First-principles data

When the (11-20) face of hexagonal barium gold tin arsenide (Ba<sub>2</sub>Au<sub>2</sub>SnAs) in P-6m2 (slab thickness = 6.9 Å) is calculated with r2SCAN, the DOS within ~0.2 eV of E<sub>F</sub> is 0.759 states/eV per atom. We ran HSEsol on a 2D form of monoclinic niobium tungsten molybdenum sulfide (NbW<sub>2</sub>Mo<sub>2</sub>S<sub>10</sub>) in Cm (1-layer) and found that its DOS within ~0.2 eV of E<sub>F</sub> is 0.159 states/eV per atom. We ran r2SCAN on orthorhombic yttrium aluminum selenide (Y<sub>3</sub>AlSe<sub>2</sub>) in Immm and found that its DOS within ~0.2 eV of E<sub>F</sub> is 0.205 states/eV per atom. We ran r2SCAN on a (11-20) slab of Pt<sub>2</sub>NiAg intermetallic (approx. thickness 8 Å, Cu instead of the outermost Ag) and found that its DOS within ~0.2 eV of E<sub>F</sub> is 0.713 states/eV per atom, its electron spin polarization in an energy window around E<sub>F</sub> is -49.63 % and its highest spin moment of any atom is 1.100 Bohr magnetons. When rhombohedral Ru<sub>2</sub>Ir<sub>2</sub>CuAl<sub>3</sub> intermetallic in R-3m is calculated with r2SCAN, the DOS within ~0.2 eV of E<sub>F</sub> is 0.630 states/eV per atom. When the (110) surface of TiMo3 in Fm-3m (8.8 Å film) is calculated with PBEsol, the DOS within ~0.2 eV of E<sub>F</sub> is 0.993 states/eV per atom. We ran r2SCAN+SOC on the (11-20) face of rhombohedral RhPt<sub>3</sub> intermetallic in R-3m (slab thickness = 8.2 Å) and found that its DOS within ~0.2 eV of E<sub>F</sub> is 1.682 states/eV per atom. We ran HSE06 on the (11-20) face of rhombohedral LaPdAuAg intermetallic in R3m (slab thickness = 6.9 Å) and found that its DOS within ~0.2 eV of E<sub>F</sub> is 0.406 states/eV per atom. We ran LDA on FePt3Ni4 in Immm and found that its DOS within ~0.2 eV of E<sub>F</sub> is 1.220 states/eV per atom, its electron spin polarization in an energy window around E<sub>F</sub> is -53.64 % and its highest spin moment of any atom is 3.057 Bohr magnetons. We ran TASK on trigonal Ni<sub>2</sub>CuIn<sub>2</sub> intermetallic in P3m1 and found that its DOS within ~0.2 eV of E<sub>F</sub> is 0.525 states/eV per atom. We ran HSE06 on the (11-20) face of hexagonal yttrium gold silicide (YAuSi) in P-6m2 (slab thickness = 8.5 Å) and found that its DOS within ~0.2 eV of E<sub>F</sub> is 0.341 states/eV per atom. We ran r2SCAN+D3(BJ) on BaMg2PtAu in I4mm and found that its DOS within ~0.2 eV of E<sub>F</sub> is 0.396 states/eV per atom. When the (100) face of orthorhombic Pd<sub>4</sub>Sn intermetallic in Fdd2 (slab thickness = 9.6 Å) is calculated with PBEsol (remark: doubtful: the cells may differ in a second way, such as a distortion that only some of them made, so their differences needn't come from the stated change), the DOS within ~0.2 eV of E<sub>F</sub> is 0.572 states/eV per atom. When the (110) face of tetragonal Fe<sub>4</sub>Pt<sub>5</sub> intermetallic in I4/mmm (slab thickness = 17.0 Å) is calculated with PBEsol, the DOS within ~0.2 eV of E<sub>F</sub> is 1.045 states/eV per atom, the electron spin polarization in an energy window around E<sub>F</sub> is -54.39 % and the highest spin moment of any atom is 3.170 Bohr magnetons. We ran r2SCAN on ZrV2Ru3 in P4/mmm and found that its DOS within ~0.2 eV of E<sub>F</sub> is 0.833 states/eV per atom. When the (001) face of tetragonal HfIn<sub>2</sub> intermetallic in I4<sub>1</sub>/amd (slab thickness = 13.4 Å) is calculated with PBEsol, the DOS within ~0.2 eV of E<sub>F</sub> is 0.425 states/eV per atom.